## orthorhombic Li$_{2}$ZnGeO$_{4}$ (lithium zinc germanate) (space group Pmn2$_{1}$)
HSE06 results
mean atomic volume: 10.8 Å³ per atom

## orthorhombic Cs$_{2}$TlSb (space group Imm2)
r2SCAN results
mean atomic volume: 45.9 Å³ per atom

## tetragonal TaIr$_{3}$Si$_{2}$ (space group P4/mmm)
HISS results
mean atomic volume: 13.6 Å³ per atom

## BaMgCu (space group P4/nmm)
PET-OMat-S (machine-learned potential) results
mean atomic volume: 30.8 Å³ per atom